First-principles data

When rhombohedral Cu$_6$Ta$_7$ (R$\bar{3}$m, #166) is calculated with PET-OMat-S (machine-learned potential) (remark: without LO-TO splitting), the top optical phonon is 302 cm⁻¹.

We ran DFT-PBEsol on tetragonal Mo$_3$W$_4$ (I4/mmm, #139) (remark: without LO-TO splitting) and found that its top optical phonon is 244 cm⁻¹.